{"compound": "WSiO4", "space_group": "I4_1md", "method": "r2SCAN+rVV10", "energy of formation [eV per atom]": -2.33}
{"compound": "VTiB2", "space_group": "Amm2", "system": "at 10 gigapascals", "method": "DFT-PBEsol", "density of states within about 0.2 eV of the Fermi level [states/eV per atom]": 0.443, "mean Fermi velocity [10⁵ m/s]": 3.846}
{"compound": "KMgAuSe2", "space_group": "P2/c", "method": "DFT-r2SCAN", "lattice constant a [Å]": 7.339, "lattice constant b [Å]": 5.657, "lattice constant c [Å]": 6.932, "density [g/cm³]": 5.007, "mean distance to the nearest neighbour [Å]": 2.651, "β of the conventional cell [°]": 105.4}
{"compound": "Mg2Hf2As3P", "space_group": "Pm", "method": "DFT-PBEsol", "calculated band gap [eV]": 0.00}
{"compound": "VIr2Zn", "space_group": "P4/mmm", "method": "MACE-MPA-0 (machine-learned potential)", "remark": "without LO-TO splitting", "top optical phonon [cm⁻¹]": 241}
{"compound": "Mg2PtCu", "space_group": "P4/mmm", "method": "TM", "energy of formation [eV per atom]": -0.39}
{"compound": "MoCo", "space_group": "P4/mmm", "method": "DFT-r2SCAN", "volume [Å³ per atom]": 12.7}
{"compound": "MnFeB2", "space_group": "Amm2", "system": "(001) biaxial strain, ε = +4.5%", "method": "DFT-r2SCAN", "density of states within about 0.2 eV of the Fermi level [states/eV per atom]": 0.319, "mean Fermi velocity [10⁵ m/s]": 4.229, "spin polarisation near the Fermi level [%]": -11.66, "largest spin moment on one atom [μB]": 2.702, "energy relative to the unstrained cell [meV/atom]": 52.04, "mean in-plane stress, positive in tension [GPa]": 20.79}